[r²SCAN] InGaZnO4 (amorphous, low density, 5.53 g/cm³), In atom (neighbours O at 2.14, 2.14, 2.19, 2.31 and 2.38 Å; H at 1.81 Å; nearest metal Zn at 3.17 Å; 1.81 Å from the defect) at interstitial H (charge -1; as H on metal; nearest metals In at 1.8 Å, In at 2.0 Å, In at 3.3 Å, Zn at 3.4 Å and Ga at 3.4 Å) (remark: such values missed their lab check, which had only other elements; a learned potential made the glass; usually not the lowest form at this charge): quadrupole coupling C_Q of ¹¹⁵In = -154 MHz, field-gradient asymmetry η = 0.30